Simulation summary

[r2SCAN] Al substituting for Mo at the coincidence interface of tetragonal MoSi2(110) with N-terminated WC-type TaN(0001), one solute atom per 0.71 nm², matched at 4:9 surface cells, rotated by 0.1°, TaN strained by 2.8% and 2.5% (remark: not checked against measurements; an idealized interface, with no sites tried inside the TaN; a lower, rearranged form isn't counted; may not be fully relaxed; the host has moments that may be an artifact; the fracture surfaces are metastable): solute energy on the TaN fracture surface minus that on a substitutional site in bulk MoSi2 = -5.96 eV
[RPBE on r2SCAN+rVV10 geometries] shorted thin-film capacitor of wurtzite-structured Al0.86B0.14N(0001) with V-terminated VN(111) as top and bottom electrodes, 8 cation planes thick, ordered alloy with zigzag chains of the rarer cation, rock-salt VN strained to fit the film, single domain (remark: the same calculation in HSE06 missed its lab check; an interface reacted; sensitive to spin): electron injection barrier at the electrode from which the polarization points away = 1.88 eV, EC − EF at the interface that the polarisation points towards = 2.11 eV, p-type Schottky barrier with polarisation pointing away from the interface = 2.66 eV, Schottky barrier for holes ΦBp (P toward the contact) = 2.42 eV
[r2SCAN+rVV10] zirconium-doped rocksalt Zn0.67Mg0.33O, dopant site fraction 4.17%, compensating cation-vacancy site fraction 4.17%, stress-free, one quasi-random Zn28Mg16Zr2O48 cell (remark: not checked against measurements): unit-cell parameter a = 4.255 Å
[HSE06] HfSiO4 (space group I41/amd, tetragonal), copper-for-hafnium substitution, charge 0, spin 3/2, about Cs symmetry, nucleus: Hf with 8 O at 2.08 to 2.27 Å, 3.85 Å from the atom with the most spin (remark: hardly checked against measurements for such a metal; a lower, rearranged state exists; the ground state is unsure; the isotropic part lacks core polarization): principal component of A(¹⁷⁷Hf) with the smallest absolute value = -5.45 MHz, hafnium-177 hyperfine interaction tensor eigenvalue with the middle absolute value = -5.76 MHz, ¹⁷⁷Hf HFC principal value Aii (greatest in magnitude) = -6.10 MHz
[r2SCAN+rVV10] Q³ α-cristobalite SiO2(101) surface (4.9 SiOH nm⁻²), band of the bend of NH bonded to Mo and N (mixed with the rock of NH2 bonded to N; the higher in wavenumber of 2 such; one mode per cell) at the reacting site after the step O-MoCl4* + N2H4 → O-MoCl3(NHNH2)* + HCl (earlier: MoCl5 binds at O-H and loses Cl as HCl), 1.6 nm² cell (remark: the product may have lower forms): fraction of the band's vibrational character from the assigned motion = 63 %
[PBEsol (partly with r2SCAN force constants) + T-matrix] c-BP, oxygen-for-phosphorus substitution, charge -1, O relaxed off the site (remark: not checked against measurements; from a small supercell, whose images affect the defect strongly): lowest frequency of resonant phonon scattering, identified from phase shifts, sharp or broad = 5.0 THz
[HSE06] hexagonal GeO2, nickel-for-germanium substitution (remark: this charge state isn't settled): closest nickel–oxygen distance, charge state -2 = 1.91 Å, nickel displacement from the lattice site in the -2 charge state = 0.22 Å
[HSE06-D3(BJ)//r2SCAN+rVV10] otherwise uncovered (110) surface of InSb, reaction C2H5* + H* → C2H6(g) (recombinative desorption) at two bonded surface atoms (In-C2H5 and Sb-H), 1.80 nm² cell (remark: r2SCAN+rVV10 missed its lab check on barriers): energy barrier = 1.33 eV, backward barrier from the adsorbed products = 2.28 eV
[DD-RSH-CAM] HfZrO4 (space group P21, monoclinic), palladium-for-hafnium substitution, an ordered alloy: closest palladium–oxygen distance, charge state -1 = 2.01 Å, palladium displacement from the lattice site in the -1 charge state = 0.28 Å, closest palladium–oxygen distance, charge state -2 = 2.15 Å, palladium displacement from the lattice site in the -2 charge state = 0.25 Å, closest palladium–oxygen distance, charge state -3 = 2.13 Å, palladium displacement from the lattice site in the -3 charge state = 0.35 Å
[r2SCAN] heavily doped AlAs (F-43m) with 1.56% substitution of Al by Mg ([Mg] = 3.4×10²⁰ cm⁻³), periodic array of neutral dopants, at the undoped r2SCAN lattice (remark: not checked against measurements): direction-averaged linear strain of the lattice at zero stress = 0.082 %, solute lattice expansion coefficient (linear strain per solute number density) = 2.39 Å3, calculated strain-only band gap change ΔEg on doping = 0.004 eV
[r2SCAN] 4H-SiC (space group P63mc, hexagonal), defect pair of nitrogen in an interstitial position and nitrogen in an interstitial position, 4H polytype, charge -2, on the C site with 4 Si at 1.88 to 1.90 Å, atom: C with 2 N at 1.44 Å and 2 Si at 1.82 Å, 1.4 Å from the defect: ground-state Bader charge of C = -0.59 e, shift in the QTAIM atomic charge of C from its value in the defect-free crystal = 2.14 e
[RPBE//rev-vdW-DF2] CH2OH on Mo(110) with 7.1 preadsorbed CO per nm², 1.12 nm² cell (remark: the same calculation in rev-vdW-DF2 missed its lab check on clean surfaces): formation energy relative to CH4(g), H2O(g) and H2(g) = 1.73 eV, adsorption energy difference from the bare surface (positive if weaker) = 0.40 eV
[BEEF-vdW on rev-vdW-DF2 geometries] bare (001) surface of the monoclinic polymorph of WO3, ordered monolayer of the thiol C6HF5S (R-SH → RS* + H*, R = pentafluorophenyl, H* on a surface anion) (remark: not checked against measurements; a small difference, which magnifies errors; at one density or more, protons moved, so the layer isn't quite the equation's product): reaction energy per additional molecule as coverage goes from 1.84 to 3.69 nm⁻² (negative if favourable) = -0.7 eV
[r2SCAN+rVV10] (0001) surface of AlN with an F : top-Al ratio of 3 : 4, reaction Al* + F* + Zn(C2H5)2(g) → Al(C2H5)* + ZnF(C2H5)(g) at a top Al atom (originally bonded to 3 N and 3 F), 1.33 nm² cell (remark: not checked against measurements; the polar slab has an unscreened field): reaction energy of ligand uptake = 0.45 eV
[HSE06 on r2SCAN geometries] a-In-Ga-O (cation ratio In:Ga = 1:1), In atom (bonded to 5 O; 3.44 Å from the defect) at interstitial H (charge -1; as a hydroxyl; nearest metals Ga at 2.4 Å, In at 2.7 Å, In at 2.8 Å, Ga at 3.0 Å and Ga at 3.1 Å) (remark: such values missed their lab check, which had only other elements; a learned potential made the glass; it may ionize in a larger cell; metals trap two of the electrons, and in HSE06 such forms are almost never as stable as charge +1): ¹¹⁵In nuclear quadrupole coupling constant (C_Q) = 178 MHz
[r2SCAN] non-crystalline Ga2O3, O atom (bonded to 3 Ga; 2.57 Å from the defect) at an O vacancy holding one H (charge +1; as H on metal; the missing O was bonded to 3 Ga; nearest metals Ga at 1.8 Å, Ga at 2.2 Å, Ga at 2.3 Å, Ga at 3.1 Å and Ga at 3.6 Å) (remark: such values missed their lab check; a learned potential made the glass): ¹⁷O quadrupole coupling constant (C_Q) = 5.58 MHz, EFG asymmetry parameter η = 0.29